When FeAl5 in I4/mcm is calculated with r2SCAN+DMFT at 600 K with a fixed double counting, the sensitivity of the electrical resistivity to a factor-of-ten decrease in the assumed scattering rate is 81 %.
When Pr3Co13B2 in P6/mmm is calculated with r2SCAN+DMFT at 600 K with a fixed double counting, the sensitivity of the electrical resistivity to a factor-of-ten decrease in the assumed scattering rate is 26 % and the paramagnetic-state electron thermal conductivity at 600 K from dynamical mean-field theory is 16.1 W m-1 K-1.
When NiOsO4 in Cmmm is calculated with r2SCAN+DMFT at 600 K, the sensitivity of the electrical resistivity to a factor-of-ten decrease in the assumed scattering rate is 19 %, the paramagnetic-state electron thermal conductivity at 600 K from dynamical mean-field theory is 4.2 W m-1 K-1 and the DMFT power factor in the paramagnetic state at 600 K is 0.3 μW/(cm K²).
We ran r2SCAN+DMFT at 600 K with a fixed double counting on Dy3Pt5Ga6 in Immm (double counting: fixed, bands: r2scan, kelvin: 600) and found that its sensitivity of the electrical resistivity to a factor-of-ten decrease in the assumed scattering rate is 88 %.
We ran r2SCAN+DMFT at 600 K with a fixed double counting on SmCoGe in Pnma and found that its sensitivity of the electrical resistivity to a factor-of-ten decrease in the assumed scattering rate is 78 %.
When B2 MnZn in Pm-3m (j: 0.45, double counting: fixed, bands: r2scan, kelvin: 600) is calculated with r2SCAN+DMFT at 600 K with J = 0.45 eV and a fixed double counting, the sensitivity of the electrical resistivity to a factor-of-ten decrease in the assumed scattering rate is 10 %, the DMFT power factor in the paramagnetic state at 600 K is 0.2 μW/(cm K²) and the paramagnetic-state electron thermal conductivity at 600 K from dynamical mean-field theory is 8.9 W m-1 K-1.
When C14 Laves phase TiFe2 in P63/mmc is calculated with r2SCAN+DMFT at 600 K with a fixed double counting, the sensitivity of the electrical resistivity to a factor-of-ten decrease in the assumed scattering rate is 31 % and the paramagnetic-state electron thermal conductivity at 600 K from dynamical mean-field theory is 14.4 W m-1 K-1.
When VCo in Pm-3m is calculated with r2SCAN+DMFT at 600 K with a fixed double counting, the sensitivity of the electrical resistivity to a factor-of-ten decrease in the assumed scattering rate is 50 %.